First-principles data

[HSE06, as a correction to r2SCAN+rVV10] (0001)-oriented trigonal C7FSi7 surface in P-3m1, #164: ionization energy (HSE06) = 8.50 eV, HSE06 electron affinity = 6.27 eV
[HSE06, as a correction to r2SCAN+rVV10] (110)-oriented monoclinic HfO6Ti2 surface in C2/m, #12: ionization energy (HSE06) = 8.16 eV, electron affinity χ of the lowest-energy surface calculated with HSE06 = 3.50 eV
[HSE06, as a correction to r2SCAN+rVV10] (001)-oriented triclinic Mo7S61Se5W2 surface in P1, #1, against: water: ionization energy (HSE06) = 6.17 eV, HSE06 electron affinity = 3.80 eV
[HSE06, as a correction to r2SCAN+rVV10] WSe2 in P63/mmc, (0001) surface: ionization energy (HSE06) = 4.97 eV, electron affinity χ of the lowest-energy surface calculated with HSE06 = 3.75 eV [measured: ionisation energy = 5.3 eV ((0001) face, photoemission); WSe2 (P63/mmc): electron affinity = 4 eV (n-type)]